We ran transition-state theory on optB88-vdW//r2SCAN+rVV10 on the reaction O-H* + MoO2Cl2 → O-MoO2Cl* + HCl at a full inhibitor layer of 2,2,6,6-tetramethyl-3,5-heptanedione (enol) (bound by Hthd + OH* → C11H19O2* + H2O; 1.4 per nm²) on amorphous SiO2 with 4.1 OH per nm² (1.45 nm² cell, gas at 10 Pa) (remark: not checked against measurements; one patch of a glass that a learned potential made; the reference layer relaxed to a lower form; the slab has a lower form; with estimated vibrations) and found that its log10 of net reaction events per site per second at 250 °C, disregarding competing reactions is -1.4, its log10 of net reaction events per site per second at 400 °C, disregarding competing reactions is -1.2 and its log10 of net reaction events per site per second at 550 °C, disregarding competing reactions is -1.1.